{"formula": "Ge-segregated Mo(110)/TiN(001) coincidence interface", "case": "0.84 nm² of interface per solute atom, surface cell ratio 12:10, relative rotation 26.2°, residual TiN strain -1.9% / -4.1%", "xc": "RPBE", "remark": "the same calculation in r2SCAN missed its lab check; an idealized interface, with no sites tried inside the TiN; the fracture surfaces are metastable", "change in ideal work of separation per segregant atom, Rice-Wang thermodynamic model, segregant on the Mo fracture surface (negative if embrittling) [eV]": -1.73}
{"formula": "C11b WSi2 with Ta substituted on Si sites at the (112)[1-10] symmetric tilt grain boundary", "case": "solute coverage of one atom per 0.82 nm²", "xc": "r2SCAN", "remark": "not checked against measurements", "free-surface minus interface segregation energy per solute atom (Rice-Wang, negative = embrittling), with the solute at its as-cleaved surface site [eV]": 0.52, "work of separation with solute minus that without, per area (solute not moved to another surface site after cleavage) [J m-2]": 0.10, "as-cleaved fracture-surface segregation energy relative to substitutional solute in bulk WSi2 (negative = attractive) [eV]": -1.87}
{"formula": "Si solute at the Σ19 (116)/[1-10] symmetrical tilt grain boundary of bcc W", "case": "solute coverage of one atom per 0.62 nm²", "xc": "RPBE", "remark": "only its sign in r2SCAN was checked against measurements", "free-surface minus interface segregation energy per solute atom (Rice-Wang, negative = embrittling), with the solute at its as-cleaved surface site [eV]": -0.43}
{"formula": "gallium at the coincidence-lattice interface of molybdenum (110) with the (0001) face of β-phase Si3N4", "case": "1.05 nm² of interface per solute atom, surface cell ratio 15:2, relative rotation 19.5°, residual Si3N4 strain 3.6% / 1.5%", "xc": "r2SCAN", "remark": "this method missed its lab check; an idealized interface, with no sites tried inside the Si3N4; the fracture surfaces are metastable; may not be fully relaxed", "change in ideal work of separation per segregant atom, Rice-Wang thermodynamic model, segregant on the Mo fracture surface (negative if embrittling) [eV]": -0.70, "W_sep(segregated) − W_sep(clean), solute on the Mo free surface [J m-2]": -0.11}
{"formula": "Mg_Ti at the (131) twin boundary in C54 TiSi2", "case": "Γ = 1/0.73 atoms/nm², orthorhombic axes labelled so that a < b < c", "xc": "r2SCAN", "remark": "not checked against measurements; may depend strongly on the coverage", "free-surface minus interface segregation energy per solute atom (Rice-Wang, negative = embrittling), with the solute at its as-cleaved surface site [eV]": -0.63, "work of separation with solute minus that without, per area (solute not moved to another surface site after cleavage) [J m-2]": -0.14, "as-cleaved fracture-surface segregation energy relative to substitutional solute in bulk TiSi2 (negative = attractive) [eV]": -1.13}
{"formula": "interstitial B at the coincidence interface of tetragonal MoSi2(110) with β-Si3N4(0001)", "case": "0.53 nm² of interface per solute atom, surface cell ratio 3:1, relative rotation 29.9°, residual Si3N4 strain 3.1% / 2.8%", "xc": "RPBE", "remark": "the same calculation in r2SCAN missed its lab check; an idealized interface, with no sites tried inside the Si3N4; the fracture surfaces are metastable; holds only for this coverage, as the guest rebuilds the face; includes a transfer of charge that parted faces wouldn't have", "Rice-Wang change in work of separation per solute atom, solute on the Si3N4 fracture surface (negative if embrittling) [eV]": -0.27}
{"formula": "F at the Cu/TiN coincidence phase boundary with (111) planes facing each other and Ti-terminated TiN", "case": "0.66 nm² of interface per solute atom, surface cell ratio 4:3, relative rotation 30°, residual TiN strain -2.4% / -2.4%", "xc": "RPBE", "remark": "the same calculation in r2SCAN missed its lab check; an idealized interface, with no sites tried inside the TiN; the conductor would break within itself first", "Rice-Wang change in work of separation per solute atom, solute on the TiN fracture surface (negative if embrittling) [eV]": -3.06}
{"formula": "Mg at the coherent Cu(111)/bilayer h-BN interface", "case": "0.66 nm² of interface per solute atom, surface cell ratio 1:1, relative rotation 0°, residual BN strain 0.7% / 0.7%", "xc": "rev-vdW-DF2", "remark": "the same calculation in r2SCAN missed its lab check; an idealized interface, with no sites tried inside the BN; includes a transfer of charge that parted faces wouldn't have", "Rice-Wang change in work of separation per solute atom, solute on the BN fracture surface (negative if embrittling) [eV]": 1.80}
{"formula": "N solute atom at the [1-10]-axis Σ3 symmetric tilt CSL boundary on the (112) plane of bcc Ta", "case": "solute coverage of one atom per 0.80 nm²", "xc": "r2SCAN", "remark": "only its sign was checked against measurements; the host has moments that may be an artifact", "ΔW_sep per solute atom (Rice-Wang), solute at the most stable site of either fracture surface, negative for embrittlement [eV]": 0.07, "Δ(2γ_int), solute at its most stable site on either fracture surface [J m-2]": 0.01}
{"formula": "S substituting for Ni at the coincidence interface of NiAl(110) with N-terminated wurtzite AlN(000-1)", "case": "one solute atom per 0.93 nm², matched at 8:11 surface cells, rotated by 12.4°, AlN strained by 3.7% and -2.7%", "xc": "RPBE", "remark": "the same calculation in r2SCAN missed its lab check; an idealized interface, with no sites tried inside the AlN; the conductor would break within itself first", "Rice-Wang change in work of separation per solute atom, solute on the NiAl fracture surface (negative if embrittling) [eV]": -0.72}
{"formula": "tungsten segregated at the Rh(111)∥N-terminated wz-AlN(000-1) coincidence interface", "case": "0.75 nm² of interface per solute atom, surface cell ratio 4:3, relative rotation 30°, residual AlN strain -0.1% / -0.1%", "xc": "r2SCAN", "remark": "this method missed its lab check; an idealized interface, with no sites tried inside the AlN", "change in ideal work of separation per segregant atom, Rice-Wang thermodynamic model, segregant on the Rh fracture surface (negative if embrittling) [eV]": -0.10, "W_sep(segregated) − W_sep(clean), solute on the Rh free surface [J m-2]": -0.02}
{"formula": "magnesium at the coincidence-site-lattice interface between copper (111) and tantalum-terminated rock-salt TaN(111)", "case": "0.72 nm² of interface per solute atom, surface cell ratio 13:9, relative rotation 13.9°, residual TaN strain -2.3% / -2.3%", "xc": "r2SCAN", "remark": "this method missed its lab check; an idealized interface, with no sites tried inside the TaN; the partner has distorted; the conductor would break within itself first", "change in ideal work of separation per segregant atom, Rice-Wang thermodynamic model, segregant on the Cu fracture surface (negative if embrittling) [eV]": -0.47, "W_sep(segregated) − W_sep(clean), solute on the Cu free surface [J m-2]": -0.10}
{"formula": "C in place of Si at the coincidence heterointerface of tetragonal MoSi2(110) and TiN(001)", "case": "1.06 nm² of interface per solute atom, surface cell ratio 6:12, relative rotation 1.7°, residual TiN strain 2.7% / -3.8%", "xc": "r2SCAN", "remark": "this method missed its lab check; an idealized interface, with no sites tried inside the TiN", "Rice-Wang change in work of separation per solute atom, solute on the MoSi2 fracture surface (negative if embrittling) [eV]": 0.64, "solute effect on work of separation, ΔW_sep per unit area, solute on the MoSi2 cleavage surface [J m-2]": 0.10}
{"formula": "Bi segregated at the Σ5 (310)[001] symmetric tilt grain boundary in bcc Mo", "case": "solute coverage of one atom per 0.78 nm²", "xc": "PBEsol", "remark": "only its sign in r2SCAN was checked against measurements", "free-surface minus interface segregation energy per solute atom (Rice-Wang, negative = embrittling), with the solute at its as-cleaved surface site [eV]": -3.30}
{"formula": "Si at the Σ27 (115)[1-10] symmetric tilt grain boundary in fcc Cu", "case": "one solute atom per 1.00 nm²", "xc": "PBEsol", "remark": "only its sign in r2SCAN was checked against measurements", "ΔW_sep per solute atom (Rice-Wang), solute at the most stable site of either fracture surface, negative for embrittlement [eV]": -0.22}
{"formula": "S at the coincidence interface of Cu(111) with β-Si3N4(0001)", "case": "one solute atom per 0.50 nm², matched at 9:1 surface cells, rotated by 0°, Si3N4 strained by -0.3% and -0.3%", "xc": "RPBE", "remark": "the same calculation in r2SCAN missed its lab check; an idealized interface, with no sites tried inside the Si3N4; the conductor would break within itself first; the fracture surfaces are metastable; holds only for this coverage, as the guest rebuilds the face; includes a transfer of charge that parted faces wouldn't have", "Rice-Wang change in work of separation per solute atom, solute on the Si3N4 fracture surface (negative if embrittling) [eV]": -0.21}